compound, symmetry, case, method, remark, result
Sn₉Si₃O₁₆, C222, biaxially strained by +3% in the (001) plane, r2SCAN, -, distance from Si to its farthest first-shell neighbor 1.876 Å; relative change in the (001) interplanar spacing -0.950 %
YTaO₄ (yttrium tantalate), P4̄m2, -, WC, doubtful, electron band mass 0.64 mₑ
TaWMoN₃, R3, "under biaxial strain of +4.5% in the (0001) plane, other dimensions fixed", PBEsol, -, strain energy 97.32 meV atom⁻¹; mean in-plane stress σ∥ (positive = tensile) 30.71 GPa
ZrTi₃N₄, Cmmm, -, GFN1-xTB (tight binding), -, average volume per atom 9 Å³/atom
HFeSe₂, Pnnm, "under biaxial strain of +4.5% in the (100) plane, other dimensions fixed", MACE-MPA-0 (machine-learned potential), -, strain energy 21.80 meV atom⁻¹; mean in-plane stress σ∥ (positive = tensile) 4.436 GPa
BaNCTeCl, P2₁/m, -, mBJ, doubtful, directional harmonic mean hole mass ⟨1/mh*⟩⁻¹ 2.041 mₑ
Ga₂AlP₃, Cc, [001] axis strained uniaxially by +2.25%, PBEsol, -, theoretical smallest valence-to-conduction band gap at the same k-point 1.913 eV
GaAlN₂, Pm, biaxially strained by -0.75% in the (100) plane, PBEsol, -, theoretical E_gap 1.8 eV